First-principles data

| Formula | Symmetry | System | Theory | Computed band gap [eV] |
|---|---|---|---|---|
| La2GeMoO8 | I-4 | (001) in-plane biaxial strain of +0.8% | HSE06 | 3.91 |